Calculated properties

La₂Cr₃Si (P6₃/mmc), constrained to the U₂Cr₃Si lattice | hybrid DFT (HSE06) | DOS within ~0.4 eV of EF: 0.705 states/eV per atom
Zn2In2GaGe (P1) | SOGGA | DOS within ~0.4 eV of EF: 0.354 states/eV per atom
InGaAlTe₄ (P-42₁m), P-4 site ordering, fraction of unlike pairs = 33% | DFT (PBEsol) | DOS within ~0.4 eV of EF: 0.275 states/eV per atom | relative energy E_rel (reference: I-4 ordering): 8.576 meV atom⁻¹
PuTl3 (Pm-3m), +4.5% biaxial strain in the (111) plane, other dimensions held | hybrid DFT (HSE06) | DOS within ~0.4 eV of EF: 0.667 states/eV per atom | E_strain: -78.75 meV atom⁻¹ | average in-plane normal stress (+ tensile, − compressive): 2.703 GPa
LiZrPdGa (P-43m), constrained to the LiZrPdAl lattice | mBEEF | DOS within ~0.4 eV of EF: 0.266 states/eV per atom
NbTiPt₂S₈ (C2/m) | r2SCAN+rVV10 | DOS within ~0.4 eV of EF: 0.285 states/eV per atom
Pt₁₀CuNi (P2/m) | DFT (PBEsol) | DOS within ~0.4 eV of EF: 1.083 states/eV per atom | spin polarization near the Fermi level: -7.42 % | maximum site-projected spin moment: 0.693 μB
W₆CoPtNi₄ (Amm2), (100)-plane biaxial strain: -1.5% | r2SCAN+SOC | DOS within ~0.4 eV of EF: 0.736 states/eV per atom
FeCuSi (Cmcm) | DFT-LDA | DOS within ~0.4 eV of EF: 0.611 states/eV per atom | maximum site-projected spin moment: 1.255 μB
LaAg₇O₁₂ (Im-3) | DFT (r2SCAN) | DOS within ~0.4 eV of EF: 0.309 states/eV per atom
Lu₄Ge₃ (I-43d), under an applied pressure of 1.5 GPa | hybrid DFT (HSE06) (remark: doubtful: the average over energy may be far from the value at the Fermi level itself, and can even change the other way) | DOS within ~0.4 eV of EF: 0.301 states/eV per atom
MgCd₂Y₃Au₂Ag (Ama2) | HISS | DOS within ~0.4 eV of EF: 0.538 states/eV per atom
WTiSSe3 (C2/m), at 1 GPa | rev-vdW-DF2 | DOS within ~0.4 eV of EF: 0.616 states/eV per atom
TaO (I-4m2), constrained to the VO lattice | BEEF-vdW | DOS within ~0.4 eV of EF: 0.813 states/eV per atom
La₃Fe₂N₆ (I4/mmm), constrained to the La₃V₂N₆ lattice | DFT (r2SCAN) | DOS within ~0.4 eV of EF: 0.337 states/eV per atom | spin polarization near the Fermi level: 15.82 % | maximum site-projected spin moment: 2.687 μB
CaRuCuSi2 (F222), I-4m2 order | HISS | DOS within ~0.4 eV of EF: 0.407 states/eV per atom